{"formula": "Tl2Ge2O7", "sg": "P21/c", "xc": "DFT-r2SCAN", "mean atomic volume [Å3/atom]": 14}
{"formula": "La3Ti4O12", "sg": "Pnma", "xc": "DFT-r2SCAN", "mean atomic volume [Å3/atom]": 12}